{"formula": "Hf3Zr4TaN8", "sg": "R-3m", "case": "bismuth-for-zirconium substitution (site 1 of 2), 1 in 8", "xc": "vdW-DF2", "average DOS within approximately ±0.4 eV of the Fermi level [states/eV per atom]": 0.369}
{"formula": "Sc2InN3(0 1 0) surface", "sg": "Pmmn", "case": "9.1 Å film", "xc": "HSE12", "theoretical lowest direct band-gap energy E_dir [eV]": 2.902}